Relaxed structures from a DFT study of these cases:
- bulk tetragonal (P4mm) KNbO3; stress-free
- bulk bcc Fe; stress-free
- a shorted capacitor of tetragonal (P4mm) KNbO3 (001) between Fe(001) electrodes; 17 cation planes thick, ending in KO, bcc Fe strained to fit the film, abrupt single-domain model

They can include metastable forms, forms that only their symmetry keeps from distorting, and reference structures, such as a clean host or a free molecule. Many lattices were held, and may come from another functional. Learned potentials proposed many of the starting structures, and made any amorphous part.

A periodic stack of film and electrode (14 Fe, 9 K, 8 Nb and 25 O atoms, net moment 38.7 μB), relaxed in r2SCAN+rVV10 with its third lattice vector free:
56
Lattice="3.9696 0 0 0 3.9696 0 0 0 45.3617" pbc="T T T"
K 0 0 0.158
O 1.985 0 1.899
O 0 1.985 1.899
Nb 1.985 1.985 1.958
O 1.985 1.985 3.873
K 0 0 3.953
O 1.985 0 5.89
O 0 1.985 5.89
Nb 1.985 1.985 5.983
K 0 0 7.946
O 1.985 1.985 7.891
O 1.985 0 9.902
O 0 1.985 9.902
Nb 1.985 1.985 9.999
O 1.985 1.985 11.906
K 0 0 11.957
O 1.985 0 13.917
O 0 1.985 13.917
Nb 1.985 1.985 14.014
O 1.985 1.985 15.921
K 0 0 15.977
O 1.985 0 17.934
O 0 1.985 17.934
Nb 1.985 1.985 18.03
O 1.985 1.985 19.937
K 0 0 19.991
O 1.985 0 21.948
O 0 1.985 21.948
Nb 1.985 1.985 22.044
K 0 0 23.998
O 1.985 1.985 23.952
O 1.985 0 25.963
O 0 1.985 25.963
Nb 1.985 1.985 26.055
K 0 0 27.995
O 1.985 1.985 27.968
O 1.985 0 29.975
O 0 1.985 29.975
Nb 1.985 1.985 30.066
K 0 0 31.786
O 1.985 1.985 32.006
Fe 1.985 1.985 33.979
Fe 0 0 34.465
Fe 1.985 0 35.733
Fe 0 1.985 35.733
Fe 0 0 37.2
Fe 1.985 1.985 37.188
Fe 1.985 0 38.653
Fe 0 1.985 38.653
Fe 0 0 40.109
Fe 1.985 1.985 40.115
Fe 1.985 0 41.574
Fe 0 1.985 41.574
Fe 0 0 42.852
Fe 1.985 1.985 43.36
O 1.985 1.985 45.213
